r2SCAN predicts that rhombohedral ZnAl4 (space group R-3m, #166) has a V_zz at the Zn nucleus of -2.18 ×10²¹ V/m², an asymmetry parameter η of the Zn EFG tensor of 0.00, a Zn quadrupolar coupling constant C_Q (absolute value) of 6.43 MHz and a highest-frequency Zn NQR line of 1.93 MHz.